{"compound": "BP (space group F-43m) doped with 6.7×10²⁰ cm⁻³ Si occupying 1.56% of the B sublattice", "system": "periodic array of neutral dopants, at the undoped r2SCAN lattice, no spin-orbit coupling", "method": "TASK on r²SCAN geometries", "remark": "not checked against measurements", "EF relative to the CB edge [eV]": 0.197}
{"compound": "Si-doped MgZnO2 (Pmc2₁), 6.25% Si_Zn, 1.3×10²¹ cm⁻³", "system": "ordered alloy, periodic array of neutral dopants, at the undoped r2SCAN lattice, no spin-orbit coupling", "method": "LAK on r²SCAN geometries", "remark": "not checked against measurements", "EF − EC (rigid-band approximation, undoped host at the same electron concentration) [eV]": 1.553, "density of states at the Fermi energy for a rigid-band model of the pristine host with equal electron density [per eV per cm³]": 3.4e+21}
{"compound": "Si-doped MgZnO2 (Pmc2₁), 12.5% Si_Mg, 2.6×10²¹ cm⁻³", "system": "ordered alloy, periodic array of neutral dopants, at the undoped r2SCAN lattice, no spin-orbit coupling", "method": "r2SCAN", "remark": "not checked against measurements", "electron Fermi energy (EF − Ec) with the donors replaced by host atoms and their electrons compensated by jellium [eV]": 2.213}
{"compound": "InGaZnO4 (R3m) with Ce on 11.1% of the Zn sites (1.4×10²¹ cm⁻³)", "system": "crystal with Ga and Zn in separate layers, periodic array of neutral dopants, at the undoped r2SCAN lattice, no spin-orbit coupling", "method": "LAK on r²SCAN geometries", "remark": "not checked against measurements", "electron Fermi energy (EF − Ec) with the donors replaced by host atoms and their electrons compensated by jellium [eV]": 1.312}
{"compound": "Cl_S-doped HfS2 (P-3m1) at 1.04% site fraction, 3.1×10²⁰ Cl/cm³", "system": "bulk layered crystal, periodic array of neutral dopants, at the undoped r2SCAN+rVV10 lattice, no spin-orbit coupling", "method": "TASK on r²SCAN+rVV10 geometries", "remark": "not checked against measurements", "EF − EC (rigid-band approximation, undoped host at the same electron concentration) [eV]": 0.074, "density of states at the Fermi energy for a rigid-band model of the pristine host with equal electron density [per eV per cm³]": 6.8e+21}
{"compound": "R3m InGaZnO4 with 11.1% of the Ga atoms replaced by P (1.4×10²¹ cm⁻³)", "system": "crystal with Ga and Zn in separate layers, periodic array of neutral dopants, at the undoped r2SCAN lattice, site symmetry m, no spin-orbit coupling", "method": "LAK on r²SCAN geometries", "remark": "not checked against measurements; another form is close in energy, and other methods may prefer it", "EF relative to the CB edge [eV]": 1.838}
{"compound": "BP (F-43m) with S on 1.56% of the P sites (6.7×10²⁰ cm⁻³)", "system": "periodic array of neutral dopants, at the undoped r2SCAN lattice, no spin-orbit coupling", "method": "HSE06 on r²SCAN geometries", "remark": "not checked against measurements", "electron Fermi energy (EF − Ec) with the donors replaced by host atoms and their electrons compensated by jellium [eV]": 0.201}
{"compound": "AlP (space group F-43m) doped with 3.8×10²⁰ cm⁻³ Sn occupying 1.56% of the Al sublattice", "system": "periodic array of neutral dopants, at the undoped r2SCAN lattice, no spin-orbit coupling", "method": "LAK on r²SCAN geometries", "remark": "not checked against measurements", "EF − EC (rigid-band approximation, undoped host at the same electron concentration) [eV]": 0.214, "density of states at the Fermi energy for a rigid-band model of the pristine host with equal electron density [per eV per cm³]": 2.9e+21}